Q: What does r²SCAN+rVV10 give for La4GeSb2Te (P2/m)?
A: The formation enthalpy is -1.49 eV per atom.

Q: What does r²SCAN+rVV10 give for La7GaCl12 (R-3)?
A: The formation enthalpy is -2.33 eV per atom.

Q: What does r2SCAN give for Ni5RuRh6 (Cmmm)?
A: The formation enthalpy is 0.05 eV per atom.

Q: What does r²SCAN+rVV10 give for Tl4AgSn3Br12 (Im-3m)?
A: The formation enthalpy is -0.75 eV per atom.